Simulation summary

| formula | symmetry | system | method | remark | result |
|---|---|---|---|---|---|
| molybdenum sulfide selenide | C2/m, monoclinic | - | HSE06@PBE | - | theoretical minimum direct energy gap 1.931 eV |
| Ni$_{2}$YGe$_{2}$ | I4/mmm, tetragonal | (100) face, 8.1 Å film | PBE | - | DOS within ~0.2 eV of E$_{F}$ 0.712 states/eV per atom |
| ordered Mg$_{0.4}$Zn$_{0.6}$O | C2/m, monoclinic | (100) face, 3.4 Å film | PBE | - | EA 4.18 eV |
| SnGeS3Se | P1 | - | LDA | - | volume 24.4 A^3/atom |
| ordered In$_{0.75}$Ga$_{0.25}$P | P$\bar{4}$3m, cubic | - | LAK | doubtful: it includes the strain energy of another functional's geometry | mixing energy relative to InP and GaP in the F$\bar{4}$3m structure 19.67 meV atom⁻¹ |
| ordered W$_{0.5}$Mo$_{0.5}$S$_{1.25}$Se$_{0.75}$ | Cm, monoclinic | freestanding sheet, 2 layers | HSE06@PBE | doubtful | ionisation energy 5.11 eV |
| CoNiAl2 | P4/mmm | - | LDA | doubtful | mixing energy relative to CoAl and NiAl in the Pm$\bar{3}$m structure 20.08 meV atom⁻¹; G$_{Hill}$ 76.36 GPa; VRH Young's modulus 202.7 GPa; Poisson's ratio (Hill) 0.327; longitudinal sound velocity v$_{l}$ (polycrystalline) 6.800 km s⁻¹; S-wave velocity of the polycrystalline material 3.445 km s⁻¹ |
| yttrium fluoride | Pm$\bar{3}$m, cubic | hafnium-on-yttrium substitution, 1 in 8 | PBE | doubtful: the moment doesn't fit the electron count, so bands are partly filled on this k-mesh | theoretical largest energy gap near the Fermi level 7.128 eV; theoretical HOMO-LUMO gap 0.000 eV |
| ordered InGa$_{0.5}$Al$_{0.5}$O$_{3}$ | P$\bar{6}$m2, hexagonal | neutral oxygen vacancy (next to 1 Al), 30-atom cell, from the pure elements | PBE | - | formation energy E$_{f}$ 4.44 eV |
| YScLaSbO$_{6}$ | R3, rhombohedral | - | SevenNet-0 (machine-learned potential) | - | volume 15.1 A^3/atom |
| MoSn$_{2}$Ti$_{2}$Se$_{10}$ | C2, monoclinic | freestanding sheet, 1 layer | r2SCAN+rVV10 | - | DOS within ~0.2 eV of E$_{F}$ 0.433 states/eV per atom |
| Tl$_{3}$As$_{5}$O$_{9}$ | P31m, trigonal | freestanding sheet, 2 layers | LDA | doubtful | vacuum work function 7.41 eV |